First-principles data

crystal  case  method  remark  quadrupole coupling C_Q of ¹⁷O [MHz]  field-gradient asymmetry η
amorphous In-Ga oxide (In:Ga = 1:1)  O atom (bonded to 1 In and 2 Ga; 2.99 Å from the defect) at interstitial H (charge -1; as H on metal; nearest metals Ga at 1.5 Å, Ga at 2.6 Å, Ga at 2.9 Å, In at 2.9 Å and Ga at 3.0 Å)  r²SCAN  such values missed their lab check; a learned potential made the glass; usually not the lowest form at this charge; includes a lasting rearrangement of the glass  5.37  0.69